[r2SCAN+rVV10] cubic rocksalt (B1) GaN with magnesium and tin substituting 4.17% and 4.17% of the cations, respectively, 0 GPa, Ga₄₄Mg₂Sn₂N₄₈ quasirandom supercell, single configuration: effective number of nearest neighbors of Ga = 6.0, d_mean(Ga), bond length = 2.109 Å, effective number of nearest neighbors of Sn = 6.0, d_mean(Sn), bond length = 2.149 Å, effective number of nearest neighbors of Mg = 6.0, d_mean(Mg), bond length = 2.191 Å